First-principles data

Task: estimate the AM05 result for Ni_Mg× in Mg2Ni3B (R-3m) (cell size N_atoms = 24).
Answer: DOS near EF (about ±0.4 eV) 0.598 states/eV per atom

Task: estimate the r2SCAN+SOC result for Sn_Ir (12-fold site) in Ir3Si (I4/mcm) (1-in-24 replacement).
Answer: DOS near EF (about ±0.4 eV) 0.486 states/eV per atom

Q: What does HSE06 give for Pb_Sb in RbLi2SbBr6 (R-3) (1-in-4 replacement)?
A: The calculated max. energy gap near EF is 3.067 eV, the net spin magnetic moment per cell is 1 μ_B and the maximum local spin moment is 0.187 μ_B.

Q: What does LDA give for Mo2CoB2 (Immm)?
A: The DOS near EF (about ±0.2 eV) is 0.536 states/eV per atom.

Task: estimate the AM05 result for a 2D slab of ordered Cd0.5Hg0.5Te.
Answer: ionisation energy 5.3 eV

Q: What does r²SCAN give for a FeIr2(100) slab (C2/m) (thickness t = 4.7 Å) (remark: not the ground state; doubtful)?
A: The surface energy σ is 2.9 J m⁻².

Task: estimate the LDA result for a 2D slab of In2Ga4Te5Se (Cm) (1L).
Answer: hole eff. mass (directional harmonic avg.) 0.341 m0

Q: What does r²SCAN give for the (11-20) surface of In4PSb3 (R3m) (6.7 Å film)?
A: The mean nearest-neighbour distance is 2.723 angstrom, the height difference between the highest and lowest nuclei in the film is 5.246 angstrom and the shortest interatomic contact is 2.518 angstrom.

Q: What does TM give for a CsBeBr3(010) slab (Cmc21) (thickness t = 14.2 Å) (remark: doubtful: the cells may differ in a second way, such as a distortion that only some of them made, so their differences needn't come from the stated change)?
A: The electron affinity (EA) is 1.8 eV.

Q: What does PBEsol give for Cu substituting for Fe (16-fold site) in HfFe5 (F-43m) (1 in 20)?
A: The energy of substitution is 0.3 eV.

Task: estimate the HSE06 result for As_Ge in YFe2Ge2 (I4/mmm) (10% As substitution) (remark: doubtful: the cells may be in different spin or electronic states, so their differences needn't come from the stated change).
Answer: DOS near EF (about ±0.4 eV) 0.315 states/eV per atom, spin polarization P close to the Fermi level -5.85 %, net spin magnetic moment per cell 14.58 μ_B and maximum local spin moment 2.457 μ_B

Q: What does r²SCAN give for Au_Zn (site 2 of 2) in CdZn2S3 (P63mc) (1-in-16 replacement)?
A: The energy of substitution is 3.0 eV.

Task: estimate the HSE06 result for a CaRhNiSi2(100) slab (I-4m2) (thickness t = 5.9 Å).
Answer: workfunction 4.0 eV

Q: What does HISS+SOC give for a sheet of Li2TeCl6 (P-31m) (3 layers)?
A: The effective mass of electrons is 1.30 m0.

Q: What does LDA give for GeSiC (I41md)?
A: The calculated bandgap energy is 0.0 eV.

Q: What does WC give for TiSi2-type titanium digermanide?
A: The DOS near EF (about ±0.2 eV) is 0.361 states/eV per atom.